Relaxed structures from a DFT study of Ge on Al's site at the Al core of the 30° Shockley partial in AlSb (F-43m)

They can include metastable forms and reference structures, such as a clean host or a free molecule. Learned potentials proposed many of the starting structures, and made any amorphous part.

The defect in the perfect supercell (Al287GeSb288, net moment 1 μB), relaxed in r2SCAN:
576
Lattice="22.7057 -21.4071 0 22.7057 21.4071 0 0 0 17.4789" pbc="T T T"
Sb 22.706 -18.731 0
Al 25.228 -17.839 0
Sb 17.66 -15.162 0
Sb 25.228 -15.163 0
Al 20.182 -14.271 0
Al 27.751 -14.272 0
Sb 12.614 -11.595 0
Sb 20.183 -11.595 0
Sb 27.751 -11.596 0
Al 15.137 -10.703 0
Al 22.705 -10.703 0
Al 30.274 -10.704 0
Sb 15.137 -8.027 0
Sb 22.705 -8.028 -0.001
Sb 30.268 -8.027 0.003
Al 10.092 -7.135 0
Al 17.659 -7.135 0
Al 25.227 -7.136 0
Al 32.789 -7.133 0.01
Sb 10.091 -4.46 0
Sb 17.66 -4.46 0
Sb 25.228 -4.46 0
Sb 32.795 -4.458 0
Sb 40.368 -4.458 0.001
Al 5.046 -3.567 0
Al 12.614 -3.568 0
Al 20.183 -3.568 0
Al 27.75 -3.567 0
Al 35.313 -3.559 0.01
Sb 5.046 -0.892 0
Sb 12.614 -0.892 0
Sb 20.183 -0.893 0
Sb 27.751 -0.892 0
Sb 35.317 -0.884 0.003
Sb 42.889 -0.891 0
Al 0.001 0.001 0
Al 7.568 0 0
Al 15.137 0 0
Al 22.706 0 0
Al 30.273 0 0
Al 37.843 0.001 0
Sb 7.568 2.675 0
Sb 15.137 2.675 0
Sb 22.706 2.675 0
Sb 30.274 2.676 -0.001
Sb 37.843 2.677 0
Al 10.091 3.567 0
Al 17.66 3.566 0
Al 25.229 3.568 0
Al 32.796 3.569 -0.001
Al 40.366 3.569 0
Sb 10.091 6.242 0.001
Sb 17.661 6.241 0.001
Sb 25.229 6.244 0
Sb 32.797 6.245 -0.001
Al 12.614 7.133 0.001
Al 20.184 7.134 0
Al 27.752 7.136 0
Al 35.32 7.136 0
Sb 12.614 9.81 0.003
Sb 20.184 9.811 0.001
Sb 27.752 9.812 0
Al 15.14 10.687 0.003
Al 22.707 10.703 0
Al 30.274 10.704 0
Sb 22.709 13.379 0.001
Sb 30.275 13.38 0
Al 17.677 14.275 0.003
Al 25.231 14.272 0
Sb 25.229 16.947 0
Al 20.186 17.841 0.001
Sb 15.173 13.355 0.054
Al 21.444 -17.839 2.185
Sb 21.443 -15.163 2.185
Sb 29.013 -15.163 2.185
Al 16.398 -14.27 2.185
Al 23.966 -14.272 2.185
Sb 16.398 -11.595 2.185
Sb 23.966 -11.596 2.185
Sb 31.535 -11.596 2.185
Al 11.353 -10.703 2.185
Al 18.921 -10.703 2.184
Al 26.489 -10.704 2.185
Sb 11.353 -8.027 2.185
Sb 18.921 -8.027 2.184
Sb 26.485 -8.029 2.186
Sb 34.057 -8.029 2.186
Al 13.876 -7.135 2.184
Al 21.444 -7.136 2.184
Al 29.006 -7.136 2.188
Al 36.577 -7.133 2.194
Sb 6.307 -4.459 2.185
Sb 13.876 -4.46 2.185
Sb 21.444 -4.46 2.184
Sb 29.011 -4.46 2.185
Sb 36.581 -4.459 2.185
Al 8.83 -3.568 2.185
Al 16.398 -3.568 2.185
Al 23.967 -3.568 2.185
Al 31.533 -3.566 2.186
Al 39.105 -3.567 2.186
Sb 1.262 -0.891 2.185
Sb 8.83 -0.892 2.185
Sb 16.398 -0.892 2.185
Sb 23.967 -0.892 2.184
Sb 31.535 -0.891 2.185
Sb 39.104 -0.891 2.184
Al 3.785 0.001 2.185
Al 11.353 0 2.185
Al 18.921 -0.001 2.185
Al 26.489 0 2.185
Al 34.056 0.007 2.187
Al 41.627 0 2.185
Sb 3.784 2.676 2.185
Sb 11.353 2.675 2.185
Sb 18.922 2.675 2.185
Sb 26.49 2.676 2.184
Sb 34.057 2.682 2.186
Sb 41.626 2.676 2.185
Al 6.307 3.568 2.185
Al 13.876 3.567 2.185
Al 21.444 3.567 2.184
Al 29.013 3.568 2.184
Al 36.581 3.569 2.185
Sb 13.876 6.242 2.186
Sb 21.445 6.243 2.185
Sb 29.013 6.244 2.184
Sb 36.581 6.245 2.185
Al 8.83 7.135 2.185
Al 16.402 7.128 2.189
Al 23.968 7.136 2.185
Al 31.535 7.137 2.184
Sb 16.402 9.803 2.189
Sb 23.968 9.811 2.185
Sb 31.536 9.812 2.185
Al 11.352 10.702 2.187
Al 18.922 10.703 2.185
Al 26.491 10.704 2.185
Sb 18.93 13.38 2.19
Sb 26.491 13.38 2.185
Al 21.452 14.272 2.189
Al 29.014 14.272 2.185
Sb 21.447 16.948 2.185
Al 23.969 17.84 2.185
Sb 22.705 -18.731 4.37
Al 25.228 -17.839 4.37
Sb 17.659 -15.163 4.37
Sb 25.228 -15.163 4.37
Al 20.182 -14.271 4.37
Al 27.751 -14.272 4.37
Sb 12.614 -11.595 4.37
Sb 20.182 -11.595 4.369
Sb 27.751 -11.596 4.37
Al 15.137 -10.703 4.37
Al 22.705 -10.704 4.37
Al 30.274 -10.704 4.37
Sb 15.136 -8.027 4.369
Sb 22.703 -8.028 4.37
Sb 30.272 -8.028 4.37
Al 10.092 -7.135 4.37
Al 17.659 -7.136 4.369
Al 25.225 -7.136 4.371
Al 32.795 -7.135 4.371
Sb 10.092 -4.46 4.37
Sb 17.66 -4.46 4.369
Sb 25.227 -4.46 4.37
Sb 32.796 -4.46 4.369
Sb 40.366 -4.459 4.37
Al 5.047 -3.567 4.37
Al 12.614 -3.568 4.37
Al 20.183 -3.569 4.369
Al 27.75 -3.568 4.37
Al 35.319 -3.566 4.37
Sb 5.046 -0.891 4.37
Sb 12.614 -0.892 4.37
Sb 20.183 -0.893 4.369
Sb 27.75 -0.892 4.37
Sb 35.319 -0.89 4.369
Sb 42.889 -0.892 4.37
Al 0 0 4.37
Al 7.569 0 4.37
Al 15.137 -0.001 4.37
Al 22.705 0 4.369
Al 30.273 0.001 4.37
Al 37.842 0 4.37
Sb 7.569 2.676 4.37
Sb 15.137 2.675 4.37
Sb 22.706 2.675 4.369
Sb 30.274 2.677 4.37
Sb 37.842 2.676 4.369
Al 10.091 3.567 4.37
Al 17.661 3.564 4.371
Al 25.229 3.568 4.369
Al 32.795 3.572 4.371
Al 40.365 3.568 4.37
Sb 10.091 6.243 4.37
Sb 17.663 6.238 4.373
Sb 25.229 6.243 4.369
Sb 32.796 6.247 4.37
Al 12.614 7.135 4.37
Al 20.184 7.135 4.37
Al 27.752 7.136 4.369
Al 35.319 7.137 4.37
Sb 12.615 9.811 4.371
Sb 20.184 9.811 4.37
Sb 27.752 9.812 4.37
Al 15.138 10.703 4.369
Al 22.707 10.703 4.37
Al 30.274 10.705 4.369
Sb 15.138 13.379 4.372
Sb 22.712 13.379 4.373
Sb 30.275 13.38 4.369
Al 17.661 14.272 4.37
Al 25.233 14.272 4.372
Sb 25.23 16.948 4.37
Al 20.184 17.84 4.369
Al 21.444 -17.839 6.554
Sb 21.443 -15.163 6.554
Sb 29.012 -15.163 6.555
Al 16.398 -14.271 6.554
Al 23.966 -14.271 6.554
Sb 16.398 -11.595 6.554
Sb 23.966 -11.596 6.554
Sb 31.535 -11.596 6.555
Al 11.353 -10.703 6.554
Al 18.921 -10.703 6.554
Al 26.489 -10.704 6.555
Sb 11.353 -8.027 6.555
Sb 18.919 -8.028 6.554
Sb 26.488 -8.028 6.554
Sb 34.058 -8.028 6.554
Al 13.876 -7.135 6.554
Al 21.441 -7.136 6.554
Al 29.011 -7.136 6.554
Al 36.582 -7.136 6.555
Sb 6.308 -4.459 6.555
Sb 13.876 -4.46 6.555
Sb 21.443 -4.46 6.554
Sb 29.012 -4.46 6.554
Sb 36.581 -4.46 6.554
Al 8.831 -3.567 6.555
Al 16.398 -3.568 6.554
Al 23.966 -3.568 6.554
Al 31.535 -3.568 6.554
Al 39.103 -3.567 6.554
Sb 1.261 -0.892 6.555
Sb 8.831 -0.892 6.555
Sb 16.399 -0.893 6.554
Sb 23.966 -0.892 6.554
Sb 31.535 -0.892 6.554
Sb 39.104 -0.891 6.554
Al 3.784 0 6.555
Al 11.353 0 6.555
Al 18.922 -0.003 6.555
Al 26.489 0 6.554
Al 34.057 0.001 6.554
Al 41.627 0 6.554
Sb 3.784 2.676 6.555
Sb 11.353 2.676 6.555
Sb 18.923 2.672 6.555
Sb 26.49 2.676 6.554
Sb 34.058 2.677 6.554
Sb 41.626 2.676 6.554
Al 6.307 3.568 6.555
Al 13.876 3.568 6.555
Al 21.445 3.567 6.554
Al 29.012 3.569 6.554
Al 36.581 3.568 6.554
Sb 13.876 6.244 6.555
Sb 21.446 6.243 6.554
Sb 29.013 6.244 6.554
Sb 36.581 6.244 6.554
Al 8.83 7.135 6.555
Al 16.399 7.134 6.555
Al 23.969 7.135 6.554
Al 31.535 7.139 6.554
Sb 16.399 9.811 6.554
Sb 23.969 9.811 6.554
Sb 31.535 9.814 6.555
Al 11.352 10.703 6.555
Al 18.922 10.704 6.554
Al 26.491 10.704 6.555
Sb 18.922 13.38 6.555
Sb 26.495 13.38 6.555
Al 21.446 14.271 6.555
Al 29.016 14.272 6.555
Sb 21.445 16.947 6.554
Al 23.968 17.84 6.555
Sb 22.705 -18.731 8.739
Al 25.228 -17.839 8.739
Sb 17.659 -15.163 8.739
Sb 25.228 -15.163 8.739
Al 20.182 -14.271 8.739
Al 27.751 -14.271 8.74
Sb 12.614 -11.595 8.739
Sb 20.182 -11.596 8.739
Sb 27.751 -11.596 8.739
Al 15.137 -10.703 8.739
Al 22.705 -10.704 8.739
Al 30.274 -10.704 8.739
Sb 15.137 -8.027 8.74
Sb 22.703 -8.028 8.738
Sb 30.272 -8.028 8.739
Al 10.092 -7.135 8.74
Al 17.659 -7.135 8.74
Al 25.224 -7.136 8.737
Al 32.795 -7.136 8.737
Sb 10.092 -4.46 8.74
Sb 17.66 -4.46 8.739
Sb 25.227 -4.46 8.739
Sb 32.797 -4.46 8.739
Sb 40.366 -4.46 8.739
Al 5.047 -3.567 8.74
Al 12.614 -3.568 8.74
Al 20.183 -3.569 8.74
Al 27.75 -3.568 8.738
Al 35.319 -3.566 8.737
Sb 5.046 -0.891 8.74
Sb 12.615 -0.892 8.74
Sb 20.183 -0.894 8.74
Sb 27.75 -0.892 8.739
Sb 35.319 -0.89 8.738
Sb 42.888 -0.892 8.739
Al 0 0 8.739
Al 7.569 0 8.74
Al 15.137 -0.001 8.739
Al 22.705 0 8.739
Al 30.273 0 8.738
Al 37.842 0 8.739
Sb 7.569 2.676 8.74
Sb 15.138 2.675 8.739
Sb 22.706 2.675 8.739
Sb 30.273 2.676 8.739
Sb 37.842 2.676 8.739
Al 10.091 3.567 8.74
Al 17.661 3.564 8.738
Al 25.229 3.568 8.739
Al 32.795 3.572 8.737
Al 40.365 3.568 8.739
Sb 10.092 6.243 8.74
Sb 17.662 6.239 8.737
Sb 25.229 6.243 8.739
Sb 32.796 6.247 8.738
Al 12.614 7.135 8.74
Al 20.184 7.135 8.739
Al 27.752 7.136 8.74
Al 35.32 7.137 8.739
Sb 12.615 9.811 8.739
Sb 20.184 9.811 8.739
Sb 27.752 9.812 8.74
Al 15.138 10.702 8.74
Al 22.707 10.703 8.739
Al 30.274 10.705 8.74
Sb 15.139 13.379 8.737
Sb 22.711 13.379 8.737
Sb 30.276 13.38 8.74
Al 17.662 14.272 8.74
Al 25.233 14.272 8.739
Sb 25.23 16.948 8.739
Al 20.184 17.84 8.739
Al 21.443 -17.839 10.924
Sb 21.443 -15.164 10.924
Sb 29.013 -15.163 10.924
Al 16.398 -14.27 10.924
Al 23.966 -14.272 10.924
Sb 16.398 -11.595 10.924
Sb 23.966 -11.596 10.924
Sb 31.536 -11.596 10.924
Al 11.353 -10.703 10.924
Al 18.921 -10.703 10.924
Al 26.489 -10.704 10.924
Sb 11.353 -8.027 10.925
Sb 18.921 -8.027 10.924
Sb 26.484 -8.028 10.922
Sb 34.058 -8.029 10.921
Al 13.876 -7.135 10.925
Al 21.444 -7.136 10.924
Al 29.005 -7.136 10.921
Al 36.576 -7.132 10.913
Sb 6.307 -4.459 10.925
Sb 13.876 -4.46 10.925
Sb 21.444 -4.461 10.924
Sb 29.011 -4.46 10.923
Sb 36.581 -4.458 10.922
Al 8.83 -3.568 10.924
Al 16.398 -3.568 10.924
Al 23.967 -3.568 10.924
Al 31.533 -3.567 10.922
Al 39.105 -3.567 10.923
Sb 1.262 -0.891 10.924
Sb 8.83 -0.892 10.924
Sb 16.398 -0.892 10.925
Sb 23.967 -0.892 10.924
Sb 31.534 -0.891 10.922
Sb 39.104 -0.892 10.924
Al 3.785 0.001 10.924
Al 11.353 0 10.924
Al 18.922 -0.001 10.924
Al 26.489 0 10.924
Al 34.055 0.008 10.92
Al 41.627 0 10.924
Sb 3.784 2.676 10.924
Sb 11.353 2.675 10.924
Sb 18.922 2.675 10.924
Sb 26.49 2.676 10.924
Sb 34.056 2.682 10.921
Sb 41.626 2.676 10.924
Al 6.307 3.568 10.924
Al 13.876 3.566 10.924
Al 21.445 3.567 10.924
Al 29.013 3.568 10.924
Al 36.581 3.569 10.923
Sb 13.877 6.242 10.924
Sb 21.445 6.243 10.924
Sb 29.013 6.244 10.924
Sb 36.581 6.245 10.924
Al 8.83 7.135 10.925
Al 16.402 7.129 10.921
Al 23.968 7.136 10.924
Al 31.535 7.137 10.924
Sb 16.402 9.804 10.921
Sb 23.968 9.811 10.924
Sb 31.536 9.812 10.925
Al 11.352 10.702 10.923
Al 18.923 10.703 10.924
Al 26.491 10.704 10.924
Sb 18.93 13.379 10.922
Sb 26.492 13.38 10.925
Al 21.452 14.271 10.921
Al 29.014 14.272 10.925
Sb 21.447 16.948 10.923
Al 23.969 17.84 10.924
Sb 22.706 -18.73 13.109
Al 25.228 -17.839 13.109
Sb 17.66 -15.162 13.109
Sb 25.228 -15.163 13.109
Al 20.182 -14.271 13.109
Al 27.751 -14.272 13.109
Sb 12.614 -11.595 13.109
Sb 20.182 -11.595 13.109
Sb 27.751 -11.596 13.109
Al 15.137 -10.703 13.109
Al 22.706 -10.704 13.109
Al 30.274 -10.704 13.109
Sb 15.137 -8.027 13.109
Sb 22.705 -8.028 13.109
Sb 30.267 -8.028 13.105
Al 10.092 -7.135 13.109
Al 17.659 -7.136 13.109
Al 25.227 -7.136 13.109
Al 32.788 -7.132 13.096
Sb 10.091 -4.46 13.109
Sb 17.66 -4.46 13.109
Sb 25.228 -4.46 13.109
Sb 32.794 -4.458 13.108
Sb 40.369 -4.458 13.107
Al 5.046 -3.567 13.109
Al 12.614 -3.568 13.109
Al 20.183 -3.568 13.109
Al 27.75 -3.567 13.108
Al 35.312 -3.559 13.096
Sb 5.046 -0.892 13.109
Sb 12.614 -0.892 13.109
Sb 20.183 -0.893 13.109
Sb 27.751 -0.892 13.109
Sb 35.316 -0.884 13.104
Sb 42.89 -0.89 13.109
Al 0.001 0.001 13.109
Al 7.568 0 13.109
Al 15.137 0 13.109
Al 22.706 0 13.109
Al 30.274 0 13.108
Al 37.842 0.001 13.108
Sb 7.568 2.675 13.109
Sb 15.137 2.676 13.11
Sb 22.706 2.676 13.109
Sb 30.274 2.676 13.109
Sb 37.843 2.677 13.108
Al 10.091 3.566 13.109
Al 17.66 3.566 13.109
Al 25.229 3.568 13.109
Al 32.796 3.569 13.109
Al 40.365 3.569 13.109
Sb 10.091 6.242 13.11
Sb 17.661 6.241 13.109
Sb 25.229 6.244 13.109
Sb 32.797 6.245 13.109
Al 12.614 7.132 13.109
Al 20.184 7.135 13.109
Al 27.752 7.136 13.109
Al 35.32 7.136 13.109
Sb 12.615 9.808 13.108
Sb 20.184 9.811 13.109
Sb 27.752 9.812 13.109
Al 15.14 10.688 13.107
Al 22.707 10.703 13.109
Al 30.274 10.705 13.109
Sb 15.17 13.357 13.057
Sb 22.709 13.379 13.109
Sb 30.275 13.38 13.11
Al 17.676 14.275 13.108
Al 25.231 14.272 13.109
Sb 25.229 16.948 13.109
Al 20.187 17.841 13.108
Al 21.447 -17.836 15.294
Sb 21.445 -15.16 15.294
Sb 29.009 -15.168 15.294
Al 16.398 -14.271 15.294
Al 23.968 -14.27 15.294
Sb 16.398 -11.595 15.294
Sb 23.968 -11.594 15.294
Sb 31.532 -11.602 15.294
Al 11.353 -10.703 15.294
Al 18.921 -10.703 15.294
Al 26.491 -10.703 15.294
Sb 33.997 -8.05 15.292
Sb 11.353 -8.027 15.294
Sb 18.921 -8.027 15.294
Sb 26.49 -8.027 15.294
Al 13.876 -7.135 15.294
Al 21.443 -7.136 15.294
Al 29.013 -7.135 15.293
Ge 36.583 -7.133 15.295
Sb 6.308 -4.459 15.294
Sb 13.876 -4.46 15.294
Sb 21.444 -4.46 15.294
Sb 29.012 -4.46 15.293
Sb 36.582 -4.388 15.292
Al 8.83 -3.568 15.294
Al 16.398 -3.568 15.294
Al 23.966 -3.568 15.294
Al 31.534 -3.567 15.293
Al 39.119 -3.559 15.293
Sb 1.261 -0.892 15.294
Sb 8.83 -0.892 15.294
Sb 16.398 -0.892 15.294
Sb 23.967 -0.892 15.294
Sb 31.535 -0.891 15.293
Sb 39.109 -0.884 15.293
Al 3.784 -0.001 15.294
Al 11.353 0 15.294
Al 18.922 -0.001 15.294
Al 26.489 0 15.294
Al 34.057 0.001 15.293
Al 41.631 0.007 15.294
Sb 3.782 2.674 15.294
Sb 11.353 2.676 15.294
Sb 18.922 2.675 15.294
Sb 26.49 2.676 15.294
Sb 34.058 2.677 15.293
Sb 41.63 2.682 15.294
Al 6.305 3.564 15.294
Al 13.876 3.567 15.294
Al 21.445 3.567 15.294
Al 29.013 3.568 15.293
Al 36.581 3.568 15.294
Sb 13.876 6.244 15.295
Sb 21.445 6.243 15.294
Sb 29.013 6.244 15.294
Sb 36.581 6.244 15.294
Al 8.825 7.129 15.294
Al 16.4 7.132 15.294
Al 23.968 7.136 15.294
Al 31.535 7.137 15.294
Sb 16.402 9.808 15.294
Sb 23.968 9.811 15.294
Sb 31.536 9.813 15.294
Al 11.352 10.688 15.294
Al 18.924 10.701 15.294
Al 26.491 10.704 15.294
Sb 18.927 13.377 15.295
Sb 26.491 13.38 15.294
Al 21.449 14.271 15.294
Al 29.014 14.272 15.294
Sb 21.445 16.947 15.294
Al 23.968 17.839 15.294
